Computed values

c-Si, Te_Si, charge +1, spin 1/2, about Td symmetry, nucleus: Si with 4 Si at 2.36 Å, 4.49 Å from the atom with the most spin, mean of 6 alike | hybrid DFT (HSE06) (remark: probably depends on the cell's size; sensitive to the k-mesh; the isotropic part lacks core polarization) | ²⁹Si A-tensor principal component of least magnitude -13.7 MHz | intermediate-magnitude principal value of the ²⁹Si hyperfine tensor -14.0 MHz | ²⁹Si HF tensor principal value Aii (largest in magnitude) -14.1 MHz
alpha-quartz SiO2, nearest-neighbor F_O–V_Si pair, charge 0, spin 1/2, about C1 symmetry, nucleus: Si with 4 O at 1.61 to 1.65 Å, 1.65 Å from the atom with the most spin | hybrid DFT (HSE06) (remark: the isotropic part lacks core polarization) | ²⁹Si A-tensor principal component of least magnitude 41.2 MHz | intermediate-magnitude principal value of the ²⁹Si hyperfine tensor 44.7 MHz | ²⁹Si HF tensor principal value Aii (largest in magnitude) 45.2 MHz
4H-SiC (space group P63mc, No. 186), nearest-neighbor As_Si–V_Si pair, 4H polytype, charge -1, spin 1, on the quasi-cubic site of Si and the quasi-cubic site of Si, about C1 symmetry, nucleus: Si with 4 C at 1.83 to 1.90 Å, 1.83 Å from the atom with the most spin, the higher in isotropic coupling's size of 2 such | hybrid DFT (HSE06) (remark: the isotropic part lacks core polarization) | ²⁹Si A-tensor principal component of least magnitude 16.6 MHz | intermediate-magnitude principal value of the ²⁹Si hyperfine tensor 16.7 MHz | ²⁹Si HF tensor principal value Aii (largest in magnitude) 17.2 MHz
beta-Si3N4, Ge_Si, charge -1, spin 1/2, about Cs symmetry, nucleus: Si with 4 N at 1.65 to 1.74 Å, 3.03 Å from the atom with the most spin, mean of 2 alike | hybrid DFT (HSE06) (remark: this charge is never the stable one; the isotropic part lacks core polarization) | ²⁹Si A-tensor principal component of least magnitude -35.7 MHz | intermediate-magnitude principal value of the ²⁹Si hyperfine tensor -35.8 MHz | ²⁹Si HF tensor principal value Aii (largest in magnitude) -49.1 MHz